[transition-state theory on optB88-vdW//r2SCAN+rVV10] Si(100)-2×1:H, with a single H on every dimer atom, MoOCl4 adsorbed, A = 1.18 nm², P = 10 Pa (remark: not checked against measurements; an electron probably moves on adsorption): log₁₀ of the equilibrium fractional surface coverage of the undissociated molecule at 250 °C, reactions excluded = -4.6
[transition-state theory on rev-vdW-DF2//r2SCAN+rVV10] clean tungsten (110) surface, MoO2Cl2 adsorbed on a full inhibitor layer of butanethiol (bound by BuSH → C4H9S* + ½ H2; 6.1 per nm²), less one molecule per cell,, A = 1.48 nm², P = 10 Pa (remark: not checked against measurements; it binds more strongly between the inhibitors; the adsorbed precursor is ionized, so this holds only at about one per cell; the reference layer relaxed to a lower form; with estimated vibrations): log₁₀ of the equilibrium fractional surface coverage of the undissociated molecule at 400 °C, reactions excluded = -7.1
[transition-state theory on optB88-vdW//r2SCAN+rVV10] bare TiN(100), trimethylindium adsorbed on a full inhibitor layer of aniline (bound by aniline → C6H6N* + ½ H2; 4.5 per nm²), less one molecule per cell,, 1.78 nm² cell, gas at 10 Pa (remark: not checked against measurements; with estimated vibrations): log₁₀ of the equilibrium fractional surface coverage of the undissociated molecule at 250 °C, reactions excluded = -4.2
[transition-state theory on rev-vdW-DF2//r2SCAN+rVV10] bare Mo(110), bis(cyclopentadienyl)dihydridomolybdenum adsorbed on a full inhibitor layer of acetic acid (bound by AcOH → C2H3O* + O* + ½ H2; 3.9 per nm²), 1.54 nm² cell, gas at 10 Pa (remark: not checked against measurements; with estimated vibrations): log₁₀ of the equilibrium fractional surface coverage of the undissociated molecule at 250 °C, reactions excluded = -7.1
[transition-state theory on HSE06-D3(BJ)//r2SCAN+rVV10] monoclinic HfO₂(1̄11) hydroxylated to 2.3 OH/nm² at terminal sites and 2.3 OH/nm² at bridging sites, HfCl4 adsorbed on a full inhibitor layer of (dimethylamino)trimethylsilane (bound by SiMe3(NMe2) + H* → SiC3H9* + C2H7N; 3.1 per nm²), less one molecule per cell,, A = 1.31 nm², P = 10 Pa (remark: not checked against measurements; the reference layer relaxed to a lower form; with estimated vibrations): log₁₀ of the equilibrium fractional surface coverage of the undissociated molecule at 250 °C, reactions excluded = 0.0
[transition-state theory on rev-vdW-DF2//r2SCAN+rVV10] clean copper (111) surface, dicarbonyl(cyclopentadienyl)(ethyl)ruthenium adsorbed on a full inhibitor layer of aniline (bound by aniline → C6H6N* + ½ H2; 5.4 per nm²), less one molecule per cell,, A = 1.48 nm², P = 10 Pa (remark: not checked against measurements; with estimated vibrations): log₁₀ of the equilibrium fractional surface coverage of the undissociated molecule at 250 °C, reactions excluded = -9.9
[transition-state theory on r2SCAN+rVV10] bare Ru(0001), dicobalt hexacarbonyl tert-butylacetylene adsorbed on a full inhibitor layer of (dimethylamino)trimethylsilane (bound by SiMe3(NMe2) → SiC5H14N* + ½ H2; 1.9 per nm²), 1.57 nm² cell, gas at 10 Pa (remark: not checked against measurements; it binds more strongly between the inhibitors; with estimated vibrations): log₁₀ of the equilibrium fractional surface coverage of the undissociated molecule at 250 °C, reactions excluded = -9.5
[transition-state theory on rev-vdW-DF2//r2SCAN+rVV10] a-SiO₂ (4.1 OH/nm²), tricarbonyl(trimethylenemethane)ruthenium adsorbed on a full inhibitor layer of (dimethylamino)dimethyl(octyl)silane (bound by SiMe2(nOct)(NMe2) + H* → SiC10H23* + C2H7N; 2.8 per nm²), less one molecule per cell,, A = 1.45 nm², P = 10 Pa (remark: not checked against measurements; one patch of a glass that a learned potential made; the reference layer relaxed to a lower form; the slab has a lower form; with estimated vibrations): log₁₀ of the equilibrium fractional surface coverage of the undissociated molecule at 250 °C, reactions excluded = -8.5
[transition-state theory on rev-vdW-DF2//r2SCAN+rVV10] amorphous Si₃N₄ with surface densities of 4.3 NH₂ and 4.3 NH per nm², H2 adsorbed on a full inhibitor layer of butyltrihydroxysilane (bound by Si(nBu)(OH)3 + NH2* → SiC4H11O3* + NH3; 3.4 per nm²), A = 1.16 nm², P = 10 Pa (remark: r2SCAN+rVV10 missed its lab check on layers' densities and losses; one patch of a glass that a learned potential made; the slab has a lower form): log₁₀ of the equilibrium fractional surface coverage of the undissociated molecule at 250 °C, reactions excluded = -8.8
[transition-state theory on optB88-vdW//r2SCAN+rVV10] amorphous Al2O3 with 7.2 OH per nm², WOCl4 adsorbed on a full inhibitor layer of (dimethylamino)trimethylsilane (bound by SiMe3(NMe2) + H* → SiC3H9* + C2H7N; 2.7 per nm²), less one molecule per cell,, 1.11 nm² cell, gas at 10 Pa (remark: not checked against measurements; one patch of a glass that a learned potential made; the adsorbed precursor has a lower state, perhaps behind a barrier; the slab has a lower form; with estimated vibrations): log₁₀ of the equilibrium fractional surface coverage of the undissociated molecule at 400 °C, reactions excluded = -2.9
[transition-state theory on rev-vdW-DF2//r2SCAN+rVV10] hydroxylated wurtzite ZnO(0001) (5.6 bridging OH/nm²), bis(ethylcyclopentadienyl)ruthenium adsorbed on a full inhibitor layer of butanethiol (bound by BuSH + OH* → C4H9S* + H2O; 5.5 per nm²), less one molecule per cell,, A = 1.44 nm², P = 10 Pa (remark: not checked against measurements; the polar slab has an unscreened field; with estimated vibrations): log₁₀ of the equilibrium fractional surface coverage of the undissociated molecule at 250 °C, reactions excluded = -10.3
[transition-state theory on optB88-vdW//r2SCAN+rVV10] bare cubic TaN(100), distorted, 3-hexyne adsorbed, A = 1.54 nm², P = 10 Pa (remark: not checked against measurements; a structure isn't fully relaxed; its electronic state is in doubt; the ideal slab's distortion is peculiar to this cell): log₁₀ of the equilibrium fractional surface coverage of the undissociated molecule at 250 °C, reactions excluded = 0.0